Within DFT-PBEsol, ZrSiC2 (space group P63mc) (remark: without LO-TO splitting) is found to have a highest optical phonon frequency at Γ of 822 cm^-1.